Calculated properties

crystal & space group & system & experimental value & theory & remark & result \\
\hline
hcp Hf & P63/mmc & +1.5% shear strain between [0001] and [11-20] & - & DFT (PBEsol) & - & mean density of states in a window of roughly ±0.2 eV centred on E$_{F}$ 0.801 states/eV per atom; average v$_{F}$ 3.860 10⁵ m/s; isotropically averaged Drude plasma energy 4.250 eV; direction-averaged ρλ 13.36 10⁻¹⁶ Ω m²; energy relative to the unstrained structure 0.911 meV/atom; shear stress τ 0.843 GPa \\
face-centered cubic Pt & - & +1.5% [110] uniaxial strain & unstrained Pt (fcc, Fm-3m): plasma energy = 5.15 eV (optical) & DFT-LDA & - & mean density of states in a window of roughly ±0.2 eV centred on E$_{F}$ 1.711 states/eV per atom; average v$_{F}$ 4.472 10⁵ m/s; isotropically averaged Drude plasma energy 9.046 eV; direction-averaged ρλ 3.412 10⁻¹⁶ Ω m²; energy relative to the unstrained structure 1.837 meV/atom; uniaxial stress σ (positive in tension) 2.545 GPa \\
B32 LiZn & - & - & - & r2SCAN meta-GGA & - & mean density of states in a window of roughly ±0.2 eV centred on E$_{F}$ 0.292 states/eV per atom; average v$_{F}$ 10.64 10⁵ m/s \\
body-centered cubic Nb & - & at p = 6 GPa & - & vdW-DF-cx & - & mean density of states in a window of roughly ±0.2 eV centred on E$_{F}$ 1.493 states/eV per atom; average v$_{F}$ 5.748 10⁵ m/s \\
β-Sn & I41/amd & at 4.5 GPa & - & PBE+D3(BJ) & - & mean density of states in a window of roughly ±0.2 eV centred on E$_{F}$ 0.441 states/eV per atom; average v$_{F}$ 13.38 10⁵ m/s \\
rock-salt YS & Fm-3m & +1.6% biaxial strain in the (001) plane, other dimensions held & - & rev-vdW-DF2 & - & mean density of states in a window of roughly ±0.2 eV centred on E$_{F}$ 0.462 states/eV per atom; average v$_{F}$ 8.575 10⁵ m/s; energy relative to the unstrained structure 8.769 meV/atom; ⟨σ$_{∥}$⟩ (tension positive) 3.951 GPa \\
Ti2Mo2CN & I-4m2 & - & - & r2SCAN meta-GGA & - & mean density of states in a window of roughly ±0.2 eV centred on E$_{F}$ 0.802 states/eV per atom; polycrystalline shear modulus in the Voigt-Reuss-Hill approximation 81.07 GPa; isotropic Young's modulus in the Voigt–Reuss–Hill (VRH) scheme 213.7 GPa; stiffness matrix element C11 410.3 GPa; stiffness matrix element C12 155.6 GPa; stiffness matrix element C13 136.5 GPa \\
Hf1 N1 W1 & P3m1 & - & - & r2SCAN meta-GGA & - & mean density of states in a window of roughly ±0.2 eV centred on E$_{F}$ 0.303 states/eV per atom; average v$_{F}$ 6.477 10⁵ m/s; polycrystalline shear modulus in the Voigt-Reuss-Hill approximation 134.6 GPa; isotropic Young's modulus in the Voigt–Reuss–Hill (VRH) scheme 344.9 GPa; stiffness matrix element C11 448.8 GPa; stiffness matrix element C12 122.4 GPa \\
N3 V1 Zr2 & I4/mmm & - & - & DFT (PBEsol) & not the ground state & mean density of states in a window of roughly ±0.2 eV centred on E$_{F}$ 0.543 states/eV per atom; spin polarization P close to the Fermi level 34.69 %; polycrystalline shear modulus in the Voigt-Reuss-Hill approximation 142.2 GPa; isotropic Young's modulus in the Voigt–Reuss–Hill (VRH) scheme 358.5 GPa; stiffness matrix element C11 449.1 GPa; stiffness matrix element C12 202.0 GPa \\
α-Ca & - & - & - & r2SCAN+D3(BJ) & doubtful: the average over energy may be far from the value at the Fermi level itself, and can even change the other way & mean density of states in a window of roughly ±0.2 eV centred on E$_{F}$ 1.188 states/eV per atom \\
Al1 Cu2 Li1 & Fm-3m & - & - & DFT-LDA & - & mean density of states in a window of roughly ±0.2 eV centred on E$_{F}$ 0.267 states/eV per atom; average v$_{F}$ 11.18 10⁵ m/s; polycrystalline shear modulus in the Voigt-Reuss-Hill approximation 48.86 GPa; isotropic Young's modulus in the Voigt–Reuss–Hill (VRH) scheme 127.2 GPa; stiffness matrix element C11 131.7 GPa; stiffness matrix element C12 94.11 GPa \\
hexagonal close-packed Os & - & shear strain of +2.25% between the [0001] and [1-100] directions & - & DFT (PBE) & - & mean density of states in a window of roughly ±0.2 eV centred on E$_{F}$ 0.617 states/eV per atom; average v$_{F}$ 7.697 10⁵ m/s; energy relative to the unstrained structure 5.703 meV/atom; shear stress τ 5.696 GPa \\
Al1 Cd2 Zr1 & Fm-3m & - & - & DFT (PBEsol) & - & mean density of states in a window of roughly ±0.2 eV centred on E$_{F}$ 0.923 states/eV per atom; average v$_{F}$ 3.886 10⁵ m/s; isotropically averaged Drude plasma energy 5.362 eV; direction-averaged ρλ 8.920 10⁻¹⁶ Ω m² \\
Ba1 Ni2 P2 & I4/mmm & - & - & DFT-LDA & - & mean density of states in a window of roughly ±0.2 eV centred on E$_{F}$ 0.727 states/eV per atom \\
Ag1 Pd2 Sn1 & P-6m2 & in the Au$_{2}$AgSn lattice & - & r2SCAN+rVV10+SOC & - & mean density of states in a window of roughly ±0.2 eV centred on E$_{F}$ 0.343 states/eV per atom; average v$_{F}$ 6.998 10⁵ m/s \\
Ga1 Li2 Rh1 & F-43m & - & - & vdW-DF-cx & - & mean density of states in a window of roughly ±0.2 eV centred on E$_{F}$ 0.334 states/eV per atom; average v$_{F}$ 7.705 10⁵ m/s \\